First-principles data

1. reaction Co(iPr-amd)2(g) + 2 SiH4(g) → CoSi2(s) + 2 HiPr-amd(g) + 3 H2(g), HiPr-amd: N,N'-diisopropylacetamidine, iPr-amd: N,N'-diisopropylacetamidinate: r²SCAN+rVV10//rev-vdW-DF2 (remark: this method missed its lab check, putting depositions too far uphill) electronic reaction energy -2.99 eV, reaction free energy with each gas at 1 bar (200 °C) -4.15 eV, reaction free energy with each gas at 1 bar (300 °C) -4.40 eV, reaction free energy with each gas at 1 bar (400 °C) -4.66 eV
2. reaction Cu(hfac)(vtms)(g) + 18/5 H2O(g) → Cu(s) + vtms(g) + 14/5 CO2(g) + 11/10 C2H2(g) + 6 HF(g), hfac: hexafluoroacetylacetonate, vtms: vinyltrimethylsilane, SiC5H12: optB88-vdW//rev-vdW-DF2 (remark: this method missed its lab check, putting depositions too far uphill) electronic reaction energy 0.65 eV, reaction free energy with each gas at 1 bar (200 °C) -4.29 eV, reaction free energy with each gas at 1 bar (300 °C) -5.24 eV, reaction free energy with each gas at 1 bar (400 °C) -6.18 eV